First-principles data

Calculations on interstitial C in Pt3Ag2 [R-3m] with r2SCAN meta-GGA yield a binding energy of one added C atom of -1.15 eV, a volume that one added C atom takes up of 9.3 Å³ and a change of the cell's net moment with one C atom added of 0.00 μB.

With r2SCAN meta-GGA, we obtain for a Cᵢ center in orthorhombic Ga₆Ba₅O₁₄ [Cmc2₁] (remark: with one O atom pushed out of its site) a binding energy of one added C atom of -3.03 eV and a volume that one added C atom takes up of 13.2 Å³.

Calculations on interstitial C in Mn4Si7 [P-4c2] with r2SCAN meta-GGA (remark: with the framework broken) yield a binding energy of one added C atom of -3.43 eV.

With GGA-PBEsol, we obtain for a Cᵢ center in orthorhombic Sc₄As₃Te [Cmmm] a binding energy of one added C atom of -2.98 eV, a volume that one added C atom takes up of 6.8 Å³ and a change of the cell's net moment with one C atom added of 0.00 μB.